tin on the gallium site near the interface of a-Al2O3 on a-InGa3Zn2O8, 0.7 angstroms inside the InGa3Zn2O8 (amorphous) from interface 1 by DFT-HSE06 (remark: one site in one model; one charge is only metastable; the glass itself may hold the carrier; this method missed its lab check) => transition level above valence band of amorphous InGa3Zn2O8 (+1/0) 3.34 eV
an O vacancy with added S near the interface of amorphous HfO2 on amorphous InGa3Zn2O8, 0.2 Å into the amorphous HfO2 from interface 1 by DFT-HSE06 (remark: one site in one model; a metastable level; includes a wider rearrangement of the stack; this method missed its lab check) => transition level above valence band of amorphous InGa3Zn2O8 (+1/0) 1.85 eV